Computed values

| formula | space group | system | functional | remark | result |
|---|---|---|---|---|---|
| KYS$_{2}$ | No. 166 | (11$\bar{2}$0) in-plane biaxial strain of -1% | WC | - | lowest Γ-point phonon frequency excluding acoustic modes (imaginary reported as negative) 112.0 1/cm |
| Ta4Se3S5 | P3m1 | on the lattice of Pd4Se3S5 | r2SCAN+D3(BJ) | doubtful: a control may not isolate what it is meant to, or may not be quite as described | lowest Γ-point phonon frequency excluding acoustic modes (imaginary reported as negative) -104.4 1/cm |
| MgCdHg$_{4}$Te$_{6}$ | No. 156 | - | GAM | - | lowest Γ-point phonon frequency excluding acoustic modes (imaginary reported as negative) 15.07 1/cm |
| SrC$_{2}$ | No. 136 | - | vdW-DF3-opt1 | - | lowest Γ-point phonon frequency excluding acoustic modes (imaginary reported as negative) -85.89 1/cm |
| ordered In$_{0.6}$Ga$_{0.4}$As | No. 160 | - | SevenNet-l3i5 (machine-learned potential) | - | lowest Γ-point phonon frequency excluding acoustic modes (imaginary reported as negative) 33.72 1/cm |
| LaIrGa$_{3}$ | No. 107 | constrained to the LaNiGa$_{3}$ lattice | r2SCAN | - | lowest Γ-point phonon frequency excluding acoustic modes (imaginary reported as negative) 64.99 1/cm |
| 1T-HfSe$_{2}$ | No. 164 | - | vdW-DF3-opt1 | - | lowest Γ-point phonon frequency excluding acoustic modes (imaginary reported as negative) 94.45 1/cm |
| HgTe | F-43m | +2% uniaxial strain along [111], other dimensions held | SG4 | - | lowest Γ-point phonon frequency excluding acoustic modes (imaginary reported as negative) 103.2 1/cm |
| Cu$_{2}$YGaSe$_{4}$ | No. 121 | - | N12 | - | lowest Γ-point phonon frequency excluding acoustic modes (imaginary reported as negative) 44.12 1/cm |
| LaCuO$_{2}$ | No. 194 | - | PBEsol | - | lowest Γ-point phonon frequency excluding acoustic modes (imaginary reported as negative) 30.31 1/cm; one-third of the trace of the high-frequency dielectric tensor 4.957; long-wavelength index of refraction (isotropic average) 2.226; linear birefringence (e-ray index minus o-ray index) -0.108 |
| Na$_{2}$ThAs$_{2}$ | No. 164 | - | PET-OMat-S (machine-learned potential) | - | lowest Γ-point phonon frequency excluding acoustic modes (imaginary reported as negative) 100.5 1/cm |
| ZrTi3Ge2 | I4mm | - | PBEsol | - | lowest Γ-point phonon frequency excluding acoustic modes (imaginary reported as negative) 115.1 1/cm; phonon contribution to the basal-plane electrical resistivity at 300 K 36.94 μΩ-cm; c-axis ρ$_{e}$-ph at 300 K 46.61 μΩ-cm; electron-phonon coupling parameter 0.537; average distance an electron travels between collisions at 300 K 3.241 nm |
| BaMgAg$_{2}$V$_{2}$O$_{8}$ | No. 147 | uniaxial strain ε = +2.25% along [1$\bar{1}$00] | PET-OMAD-S (machine-learned potential) | - | lowest Γ-point phonon frequency excluding acoustic modes (imaginary reported as negative) 29.17 1/cm |
| IrB$_{4}$ | No. 166 | - | PBEsol | - | lowest Γ-point phonon frequency excluding acoustic modes (imaginary reported as negative) 180.1 1/cm |
| Ti4ZnCoN2 | Amm2 | +1.2% biaxial strain in the (010) plane | PBEsol | - | lowest Γ-point phonon frequency excluding acoustic modes (imaginary reported as negative) -35.05 1/cm |
| Mn$_{8}$B$_{3}$C | No. 89 | - | MACE-MPA-0 (machine-learned potential) | - | lowest Γ-point phonon frequency excluding acoustic modes (imaginary reported as negative) -271.6 1/cm |
| Sn$_{2}$OFBr | No. 67 | sheared by +1.8% between the [010] and [001] axes | r2SCAN+D3(BJ)-ATM | - | lowest Γ-point phonon frequency excluding acoustic modes (imaginary reported as negative) 45.97 1/cm; one-third of the trace of the high-frequency dielectric tensor 5.633; long-wavelength index of refraction (isotropic average) 2.373 |
| ordered In$_{0.25}$Ga$_{0.75}$As | No. 25 | +1% biaxial (010) strain at constant perpendicular cell length | HSE06 | - | lowest Γ-point phonon frequency excluding acoustic modes (imaginary reported as negative) 61.19 1/cm |
| HfNbCS | No. 187 | - | PET-MAD-S 1.6 (machine-learned potential) | - | lowest Γ-point phonon frequency excluding acoustic modes (imaginary reported as negative) 76.10 1/cm |
| Al$_{2}$SiTe | No. 122 | - | LDA | - | lowest Γ-point phonon frequency excluding acoustic modes (imaginary reported as negative) 70.13 1/cm |
| TiSi$_{2}$C$_{3}$ | No. 186 | - | r2SCAN | - | lowest Γ-point phonon frequency excluding acoustic modes (imaginary reported as negative) 58.44 1/cm; lattice thermal conductivity at 300 K, averaged over x, y and z 128.4 W/m·K; κ$_{L}$ (⊥ c, 300 K) 164.8 W/m·K; κ$_{ph}$ ∥ c at 300 K 55.58 W/m·K; isotopically pure lattice thermal conductivity κ$_{pure}$ at 300 K, averaged over x, y and z 145.0 W/m·K |
| Sn$_{9}$C | No. 160 | - | r2SCAN | - | lowest Γ-point phonon frequency excluding acoustic modes (imaginary reported as negative) 26.97 1/cm |
| SrCaAg$_{2}$Ga$_{2}$ | No. 164 | - | HSE12s+SOC | - | lowest Γ-point phonon frequency excluding acoustic modes (imaginary reported as negative) 62.63 1/cm |
| FeB-type HfSi | No. 62 | sheared by +1.12% between the [010] and [100] axes | r2SCAN | - | lowest Γ-point phonon frequency excluding acoustic modes (imaginary reported as negative) 109.7 1/cm |